{"compound": "ZrPd12Sn3", "space_group": "P4/mmm", "method": "DFT-r2SCAN", "bare Drude plasma energy [eV]": 2.57, "minimum unscreened plasma energy over polarizations [eV]": 2.17, "plasmonic FOM (−Re ε/Im ε) at 633 nm": 0.11, "percentage of solar radiation absorbed by an opaque slab [%]": 38, "fraction of daylight transmitted by a 10-nm-thick film [%]": 15, "spectral width of the indefinite-permittivity range [eV]": 0.00}
{"compound": "tetragonal AgFe2Y5", "space_group": "I4/mcm, No. 140", "method": "DFT-r2SCAN", "elastic tensor component C11 [GPa]": 81.0, "elastic tensor component C12 [GPa]": 46.7, "elastic tensor component C13 [GPa]": 43.8, "elastic tensor component C33 [GPa]": 65.8, "elastic tensor component C44 [GPa]": 15.7, "elastic tensor component C66 [GPa]": 25.3}